Crystal; Space group; Method; Remark; Result
Y6Zn23; Fm-3m, no. 225; r2SCAN meta-GGA; -; "pressure coefficient dω/dp of the highest optical phonon 4.9 cm-1/GPa; Gruneisen parameter of the highest phonon mode 1.80; minimum of −∂ln ω_i/∂ln V over modes with ω_i ≥ 50 cm-1 1.4; bulk modulus 84 GPa"
Al2GeSe; I-42d, no. 122; r2SCAN meta-GGA; signs depend on the cell's orientation; "piezoelectric matrix element e14 (stress-charge form) 0.24 C/m²; piezoelectric matrix element e36 (stress-charge form) 0.19 C/m²"